Simulation summary

r2SCAN ΔSCF on r2SCAN+rVV10 geometries gives a C atom (in CH3; bonded to 3 H, and to 3 Ru of the surface) of reacted AlMe2Cl (split into CH3Al (on Ru), CH3 (on Ru) and Cl (on Ru)) on uncovered (0001) face of ruthenium (surface coverage 0.99 nm⁻²) (remark: its lab check passed, but had no case like this; other products may be lower) a core-level C 1s binding energy (from the Fermi level, calibrated to one measured line) of 284.11 eV.

RPBE ΔSCF on r2SCAN+rVV10 geometries gives a C atom (bonded to H and 2 C; 3.3 Å above the adsorbate-free surface's top heavy atom) of intact adsorbed pyridine on clean C54-TiSi₂(001) (surface coverage 0.64 nm⁻²) (remark: its lab check passed, but had no case like this; the thin slab distorts; the surface is metastable, as it has a lower form) a core-level C 1s binding energy (from the Fermi level, calibrated to one measured line) of 284.28 eV.

r2SCAN ΔSCF on r2SCAN+rVV10 geometries gives a C atom (in C2H5S; bonded to 3 H and C) of the adsorbed product of the step OH* + EtSH → SEt* + H2O on α-cristobalite SiO₂(101) surface with 4.9 single silanol groups per nm² (surface coverage 0.61 nm⁻²) (remark: its lab check passed, but had no case like this; the product may have lower forms) a core-level C 1s binding energy (from the vacuum level of the adsorbate-free surface, calibrated to one measured line) of 290.42 eV.

PBEsol ΔSCF on r2SCAN+rVV10 geometries gives a C atom (in CH3; bonded to 3 H, and to Si of the surface; one of 2 alike) of reacted AlMe3 (split into CH3Al (on Co and Si) and 2 × CH3 (on Si)) on clean CoSi₂(111) with the surface stacking sequence Si/Co/Si (surface coverage 0.91 nm⁻²) (remark: its lab check passed, but had no case like this; other products may be lower) a core-level C 1s binding energy (from the Fermi level, calibrated to one measured line) of 283.45 eV.

HSE06 ΔSCF on r2SCAN+rVV10 geometries gives a C atom (bonded to 3 H and C) of gaseous (1,3-cyclohexadiene)(methylcyclopentadienyl)iridium (Ir(MeCp)(chd)) (isolated molecule) (remark: its lab check passed, but lacked some of these elements) a core-level C 1s binding energy (from the vacuum level, calibrated to one measured line) of 290.63 eV and a core-level C 1s binding-energy shift (relative to C bonded to 4 H in gaseous CH4) of -0.21 eV.

PBEsol ΔSCF on r2SCAN+rVV10 geometries predicts that a C atom (in C9H17N2Zr; bonded to H, 2 C and Zr; one of 5 alike) of reacted ZrCp(NMe2)3 (split into C9H17N2Zr (on Mo and O) and C2H6N (on Mo)) on half-monolayer (2×1) phase of O in triply coordinated sites on Mo(110) (surface coverage 0.89 nm⁻²) (remark: its lab check passed, but had no case like this; other products may be lower) has a core-level C 1s binding energy (from the Fermi level, calibrated to one measured line) of 284.91 eV.

RPBE ΔSCF on r2SCAN+rVV10 geometries gives a C atom (bonded to 3 H and N; one of 4 alike) of gaseous bis(1-dimethylamino-2-methyl-2-propoxo)tin (Sn(dmamp)2) (isolated molecular species) a core-level C 1s binding energy (from the vacuum level, calibrated to one measured line) of 290.86 eV and a core-level C 1s binding-energy shift (relative to C bonded to 4 H in gaseous CH4) of 0.02 eV.

HSE06 ΔSCF on r2SCAN+rVV10 geometries gives a C atom (bonded to 3 H and C; one of 4 alike) of gaseous tetrakis(ethylmethylamido)hafnium (Hf(NEtMe)4) (isolated molecular species) (remark: its lab check passed, but lacked some of these elements) a core-level C 1s binding energy (from the vacuum level, calibrated to one measured line) of 290.11 eV and a core-level C 1s binding-energy shift (relative to C bonded to 4 H in gaseous CH4) of -0.73 eV.